Zn3S2Te(11-20) slab [P3m1], t_film = 4.0 Å; optB88-vdW; electron affinity 2.97 eV
GaAlNSb [Cc], (010) surface, 11.2 Å film; optB88-vdW; electron affinity 4.10 eV
SiBiTe3, neutral Te vacancy defect (VTe) in a sheet, 30-atom supercell; DFT-PBEsol (remark: doubtful); electron affinity 4.30 eV
CdZnGe2O6 [C2/c], (001) surface, 10.6 Å film; BLYP; electron affinity 5.21 eV
ordered Cd0.6Zn0.4Se0.2Te0.8(010) slab [Imm2], t_film = 4.4 Å; DFT-r2SCAN; electron affinity 3.56 eV
ordered Ga0.75Al0.25P0.25Sb0.75(11-20) slab [P3m1], t_film = 6.3 Å; DFT (LDA); electron affinity 4.62 eV
CdHg2S3(100) slab [Imm2], t_film = 8.3 Å; WC; electron affinity 4.50 eV
PbSn2S3(11-20) slab [P-3m1], t_film = 4.1 Å; sX-LDA; electron affinity 3.48 eV